First-principles data

Compound; System; Method; Ground-state q_Bader(Y) [e]; Δq_Bader(Y) relative to the pristine bulk [e]
bixbyite Y2O3; H interstitial, charge +1, atom: Y with 6 O at 2.22 to 2.36 Å and 1 H at 2.32 Å, 2.3 Å from the defect; r2SCAN; 2.18; -0.02